Compound; Case; Functional; Remark; Ru 3d5/2 BE (vs. EF, one-point calibration to experiment) [eV]; Ru 3d5/2 chemical shift referenced to the substrate's own Ru 3d5/2 line [eV]; Initial-state part of BE(Ru 3d5/2) − BE(substrate Ru 3d5/2) [eV]; Screening component of the substrate-referenced ruthenium 3d5/2 binding-energy shift [eV]
bare Ru(0001) slab; Ru atom (bonded to 5 C, and to 4 Ru of the surface) of intact adsorbed (benzene)(1,3-cyclohexadiene)ruthenium, coverage = 0.99/nm2; r2SCAN ΔSCF on r2SCAN+rVV10 geometries; "its lab check passed, but had no case like this; partly dissociated, with a bond stretched by over 18%; less sure for a transition metal in a compound"; 279.79; -0.21; -0.37; 0.16